Computed values

## C6H3I2NSe3 (space group P-1)
rSCAN results
remark: doubtful: it includes the strain energy of another functional's geometry
energy of formation: 0.21 eV/atom

## SrCa2TeN4 (space group Pmn21)
PET-MAD-S 1.6 (machine-learned potential) results
energy of formation: -0.60 eV/atom

## La2InTe (space group Pmmm)
hybrid DFT (HSE06) results
remark: doubtful: it includes the strain energy of another functional's geometry
energy of formation: -1.15 eV/atom

## Ta3W3Mo2 (space group Cmm2)
DFT (LDA) results
energy of formation: -0.06 eV/atom

## Ir2Te (space group P63/mmc)
RPA@r²SCAN results
energy of formation: 0.35 eV/atom

## SrMoAsO2 (space group P4/mmm)
SOGGA results
energy of formation: -1.42 eV/atom

## Nb4VC3 (space group P63/mmc)
DFT-PBEsol results
energy of formation: -0.44 eV/atom

## Rh3Co4Ni (space group Pmm2)
mBEEF results
remark: doubtful: it includes the strain energy of another functional's geometry
energy of formation: 0.01 eV/atom